[HSE03] Rh4Ni2In2BC (I4/mmm, No. 139): calculated band gap = 0.00 eV
[SevenNet-0 (machine-learned potential)] La4SbTe7 (P-4m2, No. 115), neutral vacant La site (Va(La)) (next to 9 Te), relative to the pure elements, supercell of 24 atoms: formation energy = 4.81 eV